Calculations on BaCaAuSb (F-43m) with PBEsol yield a C44 of 9.77 GPa, a Poisson's ratio ν_H in the Hill approximation of 0.342, a longitudinal sound velocity v_l (polycrystalline) of 2.998 km/s, a transverse acoustic velocity v_T in polycrystalline form of 1.468 km/s and a Debye temperature derived from elastic moduli of 158.9 K.

With r2SCAN, we obtain for La6As3P (Cm) a mass density of 5.375 g/cc, an average nearest-neighbor distance ⟨d_NN⟩ of 2.975 Å, a unit cell dimension a of 22.21 Å, a b-axis length of 4.310 Å, a c lattice constant of 7.461 Å and a lattice angle β of the conventional cell of 109.5 degrees.